Simulation summary

Fddd InOF(011) on F-43m CdTe(110); r2SCAN+rVV10 with HSE06 band edges; valence offset (film less substrate) -2.48 eV; conduction offset (film less substrate) -0.62 eV
film of NbB on GaAs (001); DFT-r2SCAN; interface energy 1.55 J/m²
NaCl (110)/SiGe (110) stack; r2SCAN+rVV10; work of separation 0.68 J/m²; shortest distance across 2.46 Å; interface dipole -1.92 eV
Pnma Sr2Si(100) on C2/c Ta2O5(111); r2SCAN+rVV10; work of separation 1.63 J/m²; shortest distance across 2.36 Å; interface dipole -1.73 eV